First-principles data

crystal  symmetry  system  functional  result
Sc$_{2}$Cu$_{6}$Ge  C2/m, No. 12  uniaxially strained by +1.5% along [100]  r2SCAN  lattice constant a 8.663 Å; lattice constant b 5.239 Å; lattice constant c 5.795 Å; density 6.955 g/cm³; mean distance to the nearest neighbour 2.451 Å; shortest distance from Sc to its first shell of neighbours 2.762 Å
GeSi5  P2/c  +3% biaxial strain in the (001) plane  HSE06  volume 21 Å³ per atom
FeCo$_{8}$  I4/mmm, No. 139  uniaxial strain ∥ [110]: +2%, transverse dimensions constant  PBEsol  net magnetic moment 1.7 μB per atom
AgGaP2SeS5  P1  -  rev-vdW-DF2  calculated band gap 0.8 eV